Computed values

Zr<sub>4</sub>W (P-1, #2) by PBEsol -> lattice constant a 3.392 Å, lattice parameter b 5.771 Å, c-axis length 5.773 Å, mass per unit volume 8.818 g/cm^3, mean nearest-neighbour distance 2.831 Å, average distance from W to its 8 nearest neighbors 2.833 Å